First-principles data

| Compound | Space group | Method | Volume [Å³/atom] |
|---|---|---|---|
| PrRh2Pb | Fm-3m | r²SCAN | 20.1 |